compound & symmetry & case & theory & remark & result \\
\hline
clean (111) surface of copper & - & C atom (bonded to 2 H, C and Si) of intact adsorbed Si(nPr)(OMe)3, at a coverage of 0.67/nm² & r2SCAN+rVV10 & - & bond length C-H 1.10 Å; bond length C-C 1.54 Å; bond length C-Si 1.84 Å; height above the adsorbate-free surface's top heavy atom 4.3 Å \\
SiMe3(OMe) adsorbed on Ir(111), with a quarter layer of O in fcc hollows (2×2) & - & molecular adsorption, coverage 0.98 nm⁻² & r2SCAN+rVV10 & a bond of the surface opens & net Bader charge on the adsorbate 0.10 e; work function change on adsorption -1.24 eV \\
rutile (titania) & - & Sr$_\text{Ti}$ & DD-RSH-CAM & - & distance from the Sr atom to its nearest neighbour, O (charge 0) 2.21 Å; displacement of the Sr atom from the lattice site (charge 0) 0.48 Å; distance from the Sr atom to its nearest neighbour, O (charge -1) 2.25 Å; displacement of the Sr atom from the lattice site (charge -1) 0.29 Å; distance from the Sr atom to its nearest neighbour, O (charge -2) 2.26 Å; displacement of the Sr atom from the lattice site (charge -2) 0.15 Å \\
CH⁻ formation by electron attachment to gas-phase HCS with loss of a neutral sulfur atom & - & - & B2GP-PLYP-D3(BJ)//ωB97X-D3(BJ) & not checked against measurements & thermochemical threshold energy at 0 K 4.79 eV \\
gas-phase dissociation WCp⁺ → W + Cp⁺ & - & - & ωB97M-V//ωB97X-D3(BJ) & not checked against measurements; a ground state's spin is unsure; the ion may have a lower form & dissociation energy at 0 K 5.50 eV \\
unsupported 6-cation-layer (101) slab cleaved from ferroelectric o-HfO$_{2}$ (Pca21) & - & bulk P ∥ c, clean slab & r2SCAN on r2SCAN+rVV10 geometries & not checked against measurements; includes the effect of the field from its faces' net charge; it may have no barrier to the lower form; only metastable & excess energy per surface area (mean of both faces, relative to the crystal) 2.083 J/m²; energy relative to the bulk monoclinic (P21/c) phase 850.5 meV per cation \\
Ca$_{2}$Pd$_{2}$Ge & Fdd2, #43 & r²SCAN meta-GGA geometry, axes labelled b, a, c from longest to shortest & PBEsol + Boltzmann transport with a constant mean free path & the same calculation in r2SCAN missed its lab check; the mean Hall coefficient's sign depends on the scattering that is assumed; so anisotropic that a polycrystal's value can lie far from the mean & ordinary weak-field Hall coefficient at 295 K (negative if electron-like) (field along a) -39.1 ×10⁻¹⁰ m³/C; ordinary weak-field Hall coefficient at 295 K (negative if electron-like) (field along b) -20.0 ×10⁻¹⁰ m³/C; ordinary weak-field Hall coefficient at 295 K (negative if electron-like) (field along c) -6.70 ×10⁻¹⁰ m³/C; ordinary weak-field Hall coefficient at 295 K (negative if electron-like) (averaged over directions) -21.9 ×10⁻¹⁰ m³/C \\
Ge–Y pair (neutral atoms, isolated) & - & lowest electronic state found, relative to the separated-atom limit & scalar-relativistic PBE0 & not checked against measurements & interaction energy (0.3 Å apart) 8004.4 eV; interaction energy (0.35 Å apart) 5399.4 eV; interaction energy (0.4 Å apart) 3751.3 eV; interaction energy (0.45 Å apart) 2674.5 eV; interaction energy (0.5 Å apart) 1972.5 eV; interaction energy (0.6 Å apart) 1086.4 eV \\